We ran HSE06-D3(BJ)//r²SCAN+rVV10 on the reaction SnH2* → Sn* + H2(g) (elimination from an adsorbed fragment; the group's H leaves with one of its own H atoms) bridging neighbouring atoms of two dimers in one row (Si and Si) on otherwise H-covered Si(001)-2×1 (2.36 nm² cell) (remark: not checked against measurements) and found that its activation energy E_a is 1.69 eV and its reverse barrier from the adsorbed products is 1.19 eV.
When the reaction O-AlEt2* + H2O + H2O → O-AlEt(OH)* + C2H6 + H2O (co-reactant's ligand exchange; following O-H* + AlEt3 → O-AlEt2* + C2H6; the grafted Al is bonded to one O and one OH of the surface) on hydroxylated α-cristobalite SiO2(101) with 4.9 single silanols per nm² (periodic surface cell, 1.63 nm²) is calculated with RPBE//r²SCAN+rVV10 (remark: r2SCAN+rVV10 missed its lab check on barriers), the barrier height referenced to the adsorbed state is 0.66 eV, the transition state energy with respect to the isolated reactants is -0.28 eV, the reverse barrier from the adsorbed products is 2.20 eV and the maximum uphill energy along the full pathway through desorption, from any state to any later one is 0.66 eV.